Calculations on an O atom (bonded to 3 In and 1 Zn; 2.86 Å from the defect) at an O vacancy holding two H (charge +2; as one H on metal and a hydroxyl; the missing O was bonded to 3 In and 1 Zn; nearest metals In at 1.9 Å, In at 2.3 Å, Zn at 2.6 Å, In at 2.8 Å and In at 3.4 Å) in amorphous mixed oxide of indium, gallium and zinc in the atomic proportions 10:1:1 with DFT (r2SCAN) (remark: not checked against measurements; a learned potential made the glass; without the cell's charged background, about 0.2 eV higher per unit of positive charge; with the core hole its sign may differ) yield an initial-state chemical shift of the O 1s binding energy from its mean in the defect-free film of -0.02 eV and an initial-state O 1s core-level binding energy shift relative to the same atom in the defect-free structure of 0.26 eV.
Calculations on the etch step (*NH)(*O)2SiF + HF(g) + H2O(g) → (*NH)(*O)SiF2 + *OH + H2O(g) (HF breaking the Si-O back bond, with H2O as the proton's relay; NH in place of one of the site's O neighbours) on α-cristobalite SiO$_2$(101) at a single-silanol coverage of 4.9 groups/nm² (1.63 nm² cell) with rev-vdW-DF2//r2SCAN+rVV10 (remark: r2SCAN+rVV10 missed its lab check on barriers) yield a reaction barrier measured from the adsorbed initial state of 1.19 eV, a transition-state energy relative to the separated reactants of -0.01 eV and a ΔE‡_rev (adsorbed products → TS) of 0.42 eV.
With rev-vdW-DF2, we obtain for the band of the bend of H bonded to Ge and Si (the lower in wavenumber of 2 such; one mode per cell) at the reacting site after the step SiH3* → SiH* + H2(g) (at two bonded surface atoms (Ge-SiH3 and Ge-H)) on otherwise H-terminated Ge(110) (1.4 nm² cell) (remark: the product may have lower forms) a harmonic vibrational wavenumber ν̃ of 641 cm⁻¹.
With LAK on r2SCAN geometries, we obtain for an O atom (bonded to 1 In, 1 Ga and 1 Zn; 2.91 Å from the defect) at an O vacancy holding one H (charge -1; as H on metal; the missing O was bonded to 2 In and 1 Ga; nearest metals Ga at 1.6 Å, In at 2.1 Å, In at 2.7 Å, Ga at 3.5 Å and Ga at 3.6 Å) in a-InGaZnO$_4$ (cooling rate 270 K/ps) (remark: such values missed their lab check; a learned potential made the glass; it may ionize in a larger cell; metals trap two of the electrons, and in HSE06 such forms are almost never as stable as charge +1) a ¹⁷O QCC (C_Q) of 4.49 MHz.
Calculations on the reaction Ru(tmm)(CO)3 → Ru(tmm)(CO)2* + CO (Ru(tmm)(CO)3 = tricarbonyl(trimethylenemethane)ruthenium) at a full inhibitor layer of trimethoxy(propyl)silane (bound by Si(nPr)(OMe)3 + H* → SiC5H13O2* + CH4O; 2.0 per nm²), less one molecule per cell, on amorphous TiO$_2$ with 4.1 OH per 100 Å² of surface (1.46 nm² cell) with rev-vdW-DF2//r2SCAN+rVV10 (remark: not checked against measurements; an unconfirmed saddle; one patch of a glass that a learned potential made) yield a transition-state energy relative to the separated reactants of 1.37 eV, an energy barrier with respect to the adsorbed state of 2.04 eV and a change in transition-state energy due to the inhibitor (inhibited − uninhibited, most favorable site on each) of 0.31 eV.
Calculations on interstitial B at the Σ11 (113)[1-10] symmetric tilt grain boundary in L12 Al3Sc (one solute atom per 1.11 nm²) with RPBE (remark: not checked against measurements) yield a free-surface minus interface segregation energy per solute atom (Rice-Wang, negative = embrittling), with the solute at its as-cleaved surface site of 0.29 eV.
Calculations on a freestanding 0.76 nm thick membrane with (100) surface orientation, made of cubic Rh (Fm$\bar{3}$m) (4 atomic layers, with 6.9 H atoms/nm² adsorbed in an ordered layer on the top face) with PBEsol on rescaled r2SCAN geometries (remark: functionals differ widely on its moments) yield an electronic density of states D(E$_F$) per atom of the conducting material of 2.02 states/(eV atom).
With rev-vdW-DF2//r2SCAN+rVV10, we obtain for the reaction Ru(tmm)(CO)3 → Ru(tmm)(CO)2* + CO* (Ru(tmm)(CO)3 = tricarbonyl(trimethylenemethane)ruthenium) at a full inhibitor layer of ethanol (bound by EtOH → C2H5O* + ½ H2; 6.7 per nm²) on bare TiN(100) (1.78 nm² cell) (remark: not checked against measurements) a transition-state energy relative to the separated reactants of 2.16 eV, a change in transition-state energy due to the inhibitor (inhibited − uninhibited, most favorable site on each) of 2.46 eV and an adsorbed-product state energy with respect to the isolated reactants of 1.05 eV.